orthorhombic BiSbTe [Pnma, no. 62], neutral antimony vacancy, supercell of 24 atoms
functional: DFT-r2SCAN
avg. 1NN radial relaxation around the defect (+ outward, − inward): -0.531 angstrom
maximum atomic displacement in the host lattice: 1.677 angstrom

orthorhombic AlNiW [Cmmm, no. 65]
functional: PET-OMat-S (machine-learned potential)
remark: doubtful: it relaxed to a cell whose proportions differ from the given one's by over 8%
V/N: 13.8 Å^3/atom

orthorhombic Sn2Pt3 [Cmcm, no. 63], substitutional indium impurity at the tin site (7-fold site), substituted fraction x = 1/12
functional: DFT-r2SCAN
density of states within about 0.4 eV of the Fermi energy: 0.376 states/eV per atom

HfGeO4 [C2/c], Pb substituting for Hf, 1 in 4
functional: DFT (LDA)
remark: doubtful: it includes the strain energy of another functional's geometry
ΔE_sub: 9.29 eV

tetragonal VNbO5 [P4/nmm, no. 129]
functional: HSEsol
theoretical lowest direct bandgap: 3.057 eV

monoclinic Sn3Ag2Se8 [C2/m, no. 12]
functional: PET-MAD-S 1.6 (machine-learned potential)
heat of formation: -0.23 eV/atom

tetragonal In3Ni [P42/mnm, no. 136]
functional: optPBE-vdW
density of states within about 0.4 eV of the Fermi energy: 0.488 states/eV per atom

tetragonal MnMgCs2F6 [P4/mmm, no. 123]
functional: DFT-PBEsol
second-order elastic constant C44: 41.37 GPa
ω_max(Γ) of the simulation cell: 386.8 cm-1
largest on-site spin moment: 4.564 μB
ν (Hill average): 0.283
isotropic aggregate V_P: 4.856 km/s
transverse acoustic velocity v_T in polycrystalline form: 2.671 km/s

Heusler AlCo2Nb [Fm-3m, no. 225], neutral hydrogen interstitial, supercell of 32 atoms
functional: DFT-HSE06
density of states within about 0.4 eV of the Fermi energy: 0.181 states/eV per atom
total magnetization of the cell: 17.01 μB
largest on-site spin moment: 1.458 μB

Mg2SiO4 [P-3m1]
functional: AM05+U
theoretical width of the largest electronic gap close to E_F: 4.896 eV
theoretical gap between the highest occupied and lowest unoccupied levels: 4.896 eV
experiment: Mg2SiO4 (forsterite, Pnma): optical gap = 7.5 eV (single crystal, onset of absorption, possibly excitonic, band gap may be higher, optical transmission)

anatase TiO2 [I41/amd, no. 141], substitutional germanium impurity at the titanium site, substituted fraction x = 1/18
functional: DD-PBE0
theoretical width of the largest electronic gap close to E_F: 3.765 eV
theoretical gap between the highest occupied and lowest unoccupied levels: 3.765 eV
experiment: undoped TiO2 (anatase, I41/amd): band gap = 3.2 eV (bulk value)

trigonal Sc9Mg3O2 [P-3m1, no. 164]
functional: DFT-r2SCAN
lattice constant a: 6.397 angstrom
unit-cell edge length c: 7.842 angstrom

monoclinic Al2B4SbAs5 [Cm, no. 8]
functional: PET-OMAD-S (machine-learned potential)
V/N: 17.1 Å^3/atom

trigonal BiInAuNi3 [P3m1, no. 156], neutral nickel vacancy (next to 2 Au, 3 Bi, 3 In and 6 Ni), 36-atom host supercell, chemical potentials taken from the elemental phases
functional: DFT-HSE06
remark: doubtful: it includes the strain energy of another functional's geometry
ΔE_f: -0.09 eV

rhombohedral Ba2SeTe [R-3m, no. 166], (11-20) surface, 14.3-Å-thick slab
functional: DFT-HSE06
EA: 2.13 eV

tetragonal Cu2AgPSe4 [I-42m, no. 121], (100) surface, 14.3-Å-thick slab
functional: DFT-r2SCAN
EA: 4.39 eV

orthorhombic CuLaBaS3 [Pnma, no. 62], substitutional lead impurity at the copper site, substituted fraction x = 1/8
functional: AM05
theoretical width of the largest electronic gap close to E_F: 0.876 eV
theoretical gap between the highest occupied and lowest unoccupied levels: 0.000 eV

tetragonal La2Sr [I4/mmm, no. 139], (110) surface, 5.3-Å-thick slab
functional: DFT-PBEsol
remark: doubtful
density of states within about 0.2 eV of the Fermi energy: 2.250 states/eV per atom

triclinic Cd2KCsSbAs [P1, no. 1]
functional: DFT-PBEsol
heat of formation: -0.39 eV/atom

monoclinic GaIn2P2As [Cm, no. 8]
functional: r2SCAN+D3(BJ)-ATM
theoretical energy band gap: 0.91 eV

Ta2NbCN2 [Cm]
functional: DFT-PBEsol
density of states within about 0.4 eV of the Fermi energy: 0.409 states/eV per atom

purple plague (AuAl2) [Fm-3m], Ag substituting for Al, 1 in 32
functional: SG4
remark: doubtful
density of states within about 0.4 eV of the Fermi energy: 0.339 states/eV per atom

tetragonal In2Ti5Sb [I4/mmm, no. 139], (100) surface, 10.4-Å-thick slab
functional: WC
vacuum work function: 3.75 eV

Zr2TiVS8 [P-3m1], neutral Ti-on-Zr antisite, 36-atom cell, from the pure elements
functional: r2SCAN+D3(BJ)
remark: doubtful: the cells may differ in a second way, such as a distortion that only some of them made, so their differences needn't come from the stated change
ΔE_f: 0.66 eV

Fe3Te8 [R-3], Ni substituting for Fe, 1 in 9
functional: HSE12
total magnetization of the cell: 11.94 μB
largest on-site spin moment: 2.248 μB

tetragonal Zn2RhY3 [P4/mmm, no. 123]
functional: DFT (LDA)
density of states within about 0.4 eV of the Fermi energy: 0.731 states/eV per atom

triclinic SnRbCl2I [P-1, no. 2], (110) surface, 18.4-Å-thick slab
functional: DFT-r2SCAN
average nearest-neighbor distance ⟨d_NN⟩: 2.754 angstrom
extent of the slab's atomic coordinates along the surface normal: 17.55 angstrom
smallest interatomic separation: 2.467 angstrom

hexagonal Nb2TiN3 [P-6m2, no. 187], (11-20) surface, 7.3-Å-thick slab
functional: DFT-r2SCAN
vacuum work function: 4.08 eV

trigonal PtHfTe4 [P-3m1, no. 164]
functional: rev-vdW-DF2
remark: doubtful
density of states within about 0.4 eV of the Fermi energy: 0.255 states/eV per atom

MgPd2In [P4/mmm]
functional: DFT-r2SCAN
bulk elastic modulus: 123 GPa

trigonal Pt7Rh2 [P-31m, no. 162], neutral platinum vacancy (next to 10 Pt and 2 Rh), supercell of 27 atoms
functional: OFR2
density of states within about 0.4 eV of the Fermi energy: 1.511 states/eV per atom

La2Zn5Sn [P21/m], neutral La interstitial, 32-atom cell, from the pure elements
functional: OFR2
remark: doubtful: it includes the strain energy of another functional's geometry
ΔE_f: 0.35 eV